Formula; Case; Theory; Remark; Adsorption energy difference from the bare surface (positive if weaker) [eV]
HI adsorbed on CO-precovered Mo(110) with 12.5 CO per nm²; surface cell area 1.12 nm²; rev-vdW-DF2; "this method missed its lab check on clean surfaces; an adsorbed state may be short-lived; it binds differently on the clean surface"; 0.77
Sc(Me-amd)3 adsorbed on Al/Sc-terminated Al3Sc(111) precovered with 15.3 Al per nm²; 2.03 nm² cell, Me-amd: N,N'-dimethylacetamidinate; rev-vdW-DF2; "this method missed its lab check on clean surfaces; the surface itself rearranges; the layer rearranges into a higher form than its reference, and a lower one may exist; it binds differently on the clean surface"; -0.48
Ir(cyclo[C(CH2)CHCHCHCH]) on O-precovered Ir(211) (3.7 O atoms/nm²); surface cell area 1.09 nm²; rev-vdW-DF2; "this method missed its lab check on clean surfaces; an adsorbate's ring lies on the surface, and has nearly left its metal; it binds differently on the clean surface"; 1.01
SiH2Cl2 adsorbate on the Si termination of Mo3Si(110) with an existing N(CH3)2 adlayer (3.7 N(CH3)2 nm⁻²); surface cell area 1.35 nm²; RPBE//rev-vdW-DF2; "the same calculation in rev-vdW-DF2 missed its lab check on clean surfaces; the layer rearranges into a higher form than its reference, and a lower one may exist; an adsorbed state may be short-lived; the search may have missed a lower arrangement of the layer"; 0.52
Co(acac)3 adsorbed on Si-terminated CoSi2(111) precovered with 2.0 acac per nm²; 1.49 nm² cell, acac: acetylacetonate; rev-vdW-DF2; "this method missed its lab check on clean surfaces; it binds differently on the clean surface"; 0.01
SiH3N(CH3)2 adsorbed on the Cl-precovered (8.5 nm⁻²), Co/Si-terminated CoSi(100) surface; surface cell area 1.17 nm²; optB88-vdW//rev-vdW-DF2; "the same calculation in rev-vdW-DF2 missed its lab check on clean surfaces; the surface itself rearranges; an adsorbed state may be short-lived; it may split as it lands; it binds differently on the clean surface"; 1.41
Ru(chd)(CO)3 adsorbed on Al-terminated RuAl(100) precovered with 22.3 Ru per nm²; 1.61 nm² cell, chd: 1,3-cyclohexadiene; r²SCAN+rVV10//rev-vdW-DF2; "the same calculation in rev-vdW-DF2 missed its lab check on clean surfaces; the surface itself rearranges; may include the slab's own magnetism; the layer rearranges into a higher form than its reference, and a lower one may exist; an adsorbate's ring lies on the surface, and has nearly left its metal; it may split as it lands; the search may have missed a lower arrangement of the layer; it binds differently on the clean surface"; -4.26
Ru(MeCp)2 adsorbed on Ru(0001) precovered with 7.5 NH per nm²; surface cell area 1.59 nm²; rev-vdW-DF2; "this method missed its lab check on clean surfaces; the layer has a lower arrangement that the search missed; it binds differently on the clean surface"; 0.37
SiH3SiH2 on Ru/Si-terminated CsCl-type RuSi(110) precovered with 8.2 Si atoms per square nanometre; surface cell area 0.97 nm²; r²SCAN+rVV10//rev-vdW-DF2; "the same calculation in rev-vdW-DF2 missed its lab check on clean surfaces; the surface itself rearranges; an adsorbed state may be short-lived; a bond is so stretched that an adsorbate may be little more than its pieces; the clean surface was searched harder than the layer"; 1.60
IrF6 adsorbed on Si-terminated IrSi(011) (axes b < a < c) precovered with 19.1 Ir per nm²; 1.57 nm² cell; optB88-vdW//rev-vdW-DF2; "the same calculation in rev-vdW-DF2 missed its lab check on clean surfaces; it may split as it lands; it binds differently on the clean surface"; 2.02
Cu(P(CH3)3)(acac) adsorbed on Al-terminated θ-CuAl2(001) precovered with 1.6 acac per nm²; 1.83 nm² cell, acac: acetylacetonate; optB88-vdW//rev-vdW-DF2; "the same calculation in rev-vdW-DF2 missed its lab check on clean surfaces; the surface itself rearranges; an adsorbed state may be short-lived; it may split as it lands; a bond is so stretched that an adsorbate may be little more than its pieces"; -0.14
CH3C(C)NC on the Al-precovered (14.3 atoms nm⁻²), Al/Co-terminated CoAl(110) surface; surface cell area 0.91 nm²; rev-vdW-DF2; "this method missed its lab check on clean surfaces; the program warned about an electronic state"; 0.73
TaCl5 adsorbed on Al-terminated Al3Ta(110) precovered with 7.2 Cl per nm²; 1.4 nm² cell; rev-vdW-DF2; "this method missed its lab check on clean surfaces; the surface itself rearranges; the layer rearranges into a lower form than its reference; may include a further rebuilding of the surface; it binds differently on the clean surface"; 1.62
NbI5 adsorbed on Cl-precovered (7.8 nm⁻²) Si-terminated NbSi2(10-12); surface cell area 1.53 nm²; optB88-vdW//rev-vdW-DF2; "the same calculation in rev-vdW-DF2 missed its lab check on clean surfaces; the surface itself rearranges; the layer rearranges into a lower form than its reference; an adsorbed state may be short-lived; it may split as it lands; the layer has a lower arrangement that the search missed; it binds differently on the clean surface"; 2.47
WOCl3 on Si-terminated tetragonal WSi2(112) with 14.5 preadsorbed Si atoms/nm²; surface cell area 1.24 nm²; r²SCAN+rVV10//rev-vdW-DF2; "the same calculation in rev-vdW-DF2 missed its lab check on clean surfaces; the surface itself rearranges; the layer rearranges into a lower form than its reference; an adsorbed state may be short-lived; the search may have missed a lower arrangement of the layer"; 0.47
CH3CHOH adsorbed on Rh(111) precovered with 2.5 Me-amd per nm²; 1.57 nm² cell, Me-amd: N,N'-dimethylacetamidinate; optB88-vdW//rev-vdW-DF2; "the same calculation in rev-vdW-DF2 missed its lab check on clean surfaces; the clean surface's cell may differ in width"; -0.03
SiH3N(CH3)2 adsorbed on Si-terminated MnP-type RhSi(011) (axes b < a < c) precovered with 7.6 Cl per nm²; 1.58 nm² cell; RPBE//rev-vdW-DF2; "the same calculation in rev-vdW-DF2 missed its lab check on clean surfaces; the layer rearranges into a higher form than its reference, and a lower one may exist; an adsorbed state may be short-lived; it may split as it lands"; 1.91
AlH(CH3) adsorbed on the mixed aluminum/rhodium-terminated (110) face of RhAl already covered with 7.9 CH3 species per square nanometer; surface cell area 1.01 nm²; RPBE//rev-vdW-DF2; "the same calculation in rev-vdW-DF2 missed its lab check on clean surfaces; the surface itself rearranges; the layer rearranges into a higher form than its reference, and a lower one may exist; a bond is so stretched that an adsorbate may be little more than its pieces"; 1.84
SiHCl3 on Me-amd-precovered Ni/Si-terminated NiSi(111) (1.9 Me-amd/nm²); 1.54 nm² cell, Me-amd: N,N'-dimethylacetamidinate; rev-vdW-DF2; "this method missed its lab check on clean surfaces; the clean surface's cell may differ in width"; -0.21
Si2H6 adsorbed on Ni-terminated δ-Ni2Si(100) (axes b < a < c) precovered with 13.4 Si per nm²; surface cell area 1.05 nm²; optB88-vdW//rev-vdW-DF2; "the same calculation in rev-vdW-DF2 missed its lab check on clean surfaces; it may split as it lands; it binds differently on the clean surface"; 2.18
AlH(CH3)2 adsorbed on Al-terminated Al3Ti(110) precovered with 3.6 N(CH3)2 per nm²; 1.4 nm² cell; rev-vdW-DF2; "this method missed its lab check on clean surfaces; the layer rearranges into a higher form than its reference, and a lower one may exist; an adsorbed state may be short-lived; it may split as it lands; it binds differently on the clean surface"; 0.33
SiH3CH3 adsorbed on Si-terminated C54-TiSi2(111) precovered with 3.9 (Cp) per nm²; surface cell area 1.82 nm²; optB88-vdW//rev-vdW-DF2; "the same calculation in rev-vdW-DF2 missed its lab check on clean surfaces; the layer has a lower arrangement that the search missed; the clean surface's cell may differ in width; it binds differently on the clean surface"; -0.01